First-principles data

TlRb2Sb2 (C2/m) was studied in r2SCAN+rVV10, where its ε_2^inter(3 eV) equals 11 and its ε_2^inter(5 eV) equals 5.1. Pu3BaCs2O12 (P-1) was studied in DFT-r2SCAN, where its calculated minimum direct band gap equals 1.14 eV and its calculated band gap in the presence of spin-orbit coupling equals 0.79 eV.